## MnP-type IrSi(100) surface, 5.5 Å film
DFT-PBEsol results
mean NN distance: 2.359 angstrom
z<sub>max</sub> − z<sub>min</sub> of the slab's atomic positions: 4.650 angstrom
minimum distance between any two atoms: 2.349 angstrom

## Ti<sub>3</sub>MoN<sub>2</sub>(010) surface (Imm2), 8.3 Å film
DFT-r2SCAN results
mean NN distance: 2.021 angstrom
z<sub>max</sub> − z<sub>min</sub> of the slab's atomic positions: 6.499 angstrom
minimum distance between any two atoms: 1.958 angstrom